Computed values

r2SCAN+rVV10 gives Ba₃Zn₂In₃ (space group No. 63) a bulk modulus of 32 GPa.

r2SCAN predicts that the (100) facet of Ba₁₅SrCu₃₂O₃₂ (space group No. 119) (remark: may be polar) has an E_surf of 0.86 J/m^2.